- FeO (iron oxide) in I4̄m2: r²SCAN+U crystallographic density Dx 4.98 g/cm3 [experimental value: FeO (wustite, Fm-3m): density 5.956 g/cm³ (from cell volume)]
- Ca6MgPt3 in P63mc: DFT (PBE) crystallographic density Dx 5.14 g/cm3, energy relative to competing phases 49 meV per atom, cohesive energy 3.65 eV per atom, DOS at EF 0.52 per eV per atom
- TiFeH2 in Cmmm: r2SCAN meta-GGA crystallographic density Dx 5.72 g/cm3, energy relative to competing phases 161 meV per atom, cohesive energy 3.75 eV per atom, DOS at EF 0.39 per eV per atom [experimental value: TiFeH2 (phase not stated): density 5.47 g/cm³]
- K₂OsTaO₆ (potassium osmium tantalum oxide) in R3̄m: r²SCAN+rVV10 crystallographic density Dx 7.46 g/cm3, energy relative to competing phases -3 meV per atom, cohesive energy 5.84 eV per atom
- SrMgSi in Pnma: LAK crystallographic density Dx 3.06 g/cm3, energy relative to competing phases 20 meV per atom
- güggenite (MgCu₂O₃): r2SCAN meta-GGA crystallographic density Dx 5.54 g/cm3, energy relative to competing phases 26 meV per atom, cohesive energy 4.47 eV per atom
- AsOBr₃ in Pnma: r²SCAN+D4 crystallographic density Dx 3.78 g/cm3, energy relative to competing phases 86 meV per atom
- K₂NaAlP₂ (potassium sodium aluminum phosphide) in Ibam: r2SCAN meta-GGA crystallographic density Dx 2.09 g/cm3, energy relative to competing phases -62 meV per atom, cohesive energy 2.90 eV per atom [experimental value: K2NaAlP2 (phase not stated): density 2.1 g/cm³ (orthorhombic, X-ray density)]